compound	space group	case	method	result
monoclinic HfO2	P21/c	La on Hf's site next to interstitial Cu, charge +1, spin 1/2, about C1 symmetry, nucleus: O with 1 Cu at 1.92 Å and 3 Hf at 2.13 to 2.21 Å, 1.92 Å from the atom with the most spin	DD-PBE0 on HSE06 geometries	¹⁷O Fermi contact term -40.0 MHz; axial component of the ¹⁷O hyperfine tensor, (A∥ − A_iso)/2 -17.3 MHz; C_Q(¹⁷O) -3.32 MHz; ∫(ρ↑ − ρ↓) dV over the atom's Voronoi cell 0.096 electrons
sapphire (Al2O3)	-	complex of a copper interstitial and substitutional nitrogen on the oxygen site, charge +3, spin 3/2, about C1 symmetry, nucleus: O with 4 Al at 1.90 to 2.12 Å and 1 Cu at 1.91 Å, 2.73 Å from the atom with the most spin	HSE06	¹⁷O Fermi contact term -14.2 MHz; axial component of the ¹⁷O hyperfine tensor, (A∥ − A_iso)/2 -10.7 MHz; C_Q(¹⁷O) -3.54 MHz; asymmetry of the EFG tensor 0.68; ∫(ρ↑ − ρ↓) dV over the atom's Voronoi cell 0.170 electrons; s contribution to the site's PAW-sphere spin magnetisation 0.006 electrons